Computed values

## θ-Al2O3 in C2/m, point defect N_O, charge +2, spin 1/2, on the O site with 3 Al at a mean 1.83 Å, about C1 symmetry
PBEsol on HSE06 geometries results
total spin population on the Al atoms: 0.03 electrons
total spin population on the N atoms: 0.64 electrons
total spin population on the O atoms: 0.33 electrons

## AlN, point defect Al_N, charge 0, spin 1, about C3v symmetry
r2SCAN on HSE06 geometries results
total spin population on the Al atoms: 1.47 electrons
total spin population on the N atoms: 0.53 electrons

## GaInO4Zn in P2/m, Al_Ga-F_i complex, Ga and Zn ordered in rows, charge 0, spin 1/2, about C1 symmetry
PBEsol on HSE06 geometries results
total spin population on the Al atoms: 0.00 electrons
total spin population on the F atoms: 0.05 electrons
total spin population on the Ga atoms: -0.01 electrons
total spin population on the In atoms: 0.00 electrons
total spin population on the O atoms: 0.91 electrons
total spin population on the Zn atoms: 0.04 electrons

## alpha-quartz O2Si in P3_221, Al_Si-V_O complex, charge 0, spin 1/2, about C1 symmetry
DD-PBE0 on HSE06 geometries results
remark: this charge is never the stable one
total spin population on the Al atoms: 0.16 electrons
total spin population on the O atoms: 0.26 electrons
total spin population on the Si atoms: 0.59 electrons